| formula | case | theory | remark | mean energy of the lowest Zr d level in the conduction band (above the valence band edge) [eV] | bottom of the lowest Zr d level in the conduction band (above the valence band edge) [eV] | top of the lowest Zr d level in the conduction band (above the valence band edge) [eV] | filling of the lowest Zr d level in the conduction band [%] | share on Zr of the lowest Zr d level in the conduction band [%] |
|---|---|---|---|---|---|---|---|---|
| P63mc phase of GaN incorporating 1.2×10²¹ Zr atoms per cm³ in place of 2.78% of its Ga atoms | periodic array of neutral dopants, at the undoped r2SCAN lattice, no spin-orbit coupling | HSE06 on r²SCAN geometries | not checked against measurements | 5.13 | 4.93 | 5.41 | 0.0 | 52 |